DFT results

[PBEsol] Ge3 Hf1 O8 (space group C2/m, #12): Ge-site bond length averaged over the 6 nearest neighbours = 1.919 Å